With DFT (PBEsol), we obtain for Pd5Au4Al (Cmmm) a density of 14.53 g/cm³, an E_compound − E_competing phases of 22 meV/atom and a DOS(EF) of 0.66 per eV per atom.

Calculations on KLi2NbSi4O12 (No. 5) with r2SCAN meta-GGA yield a density of 3.18 g/cm³ and a cohesive energy of 6.05 eV atom⁻¹.

With r2SCAN meta-GGA, we obtain for ScTaGe (No. 129) a density of 8.72 g/cm³, an E_compound − E_competing phases of -8 meV/atom, a cohesive energy of 5.96 eV atom⁻¹ and a DOS(EF) of 0.45 per eV per atom.

With r2SCAN meta-GGA, we obtain for CaHf2Be3 (R-3m) a density of 6.31 g/cm³, an E_compound − E_competing phases of 127 meV/atom, a cohesive energy of 4.39 eV atom⁻¹ and a DOS(EF) of 0.60 per eV per atom.